compound & system & functional & remark & energy relative to AbA BcB stacking [meV per unit cell] & interlayer separation measured between the facing planes of atoms [Å] \\
\hline
bilayer of H-WSeTe (Se-W-Te from the bottom) on H-WSeTe (Te-W-Se from the bottom) midway between AbA BcB and AbA CaC stacking & stacking written from the bottom layer up, anion sites capitalized & optB86b-vdW & not checked against measurements; sensitive to the choice of valence shells & 18.94 & 3.239 \\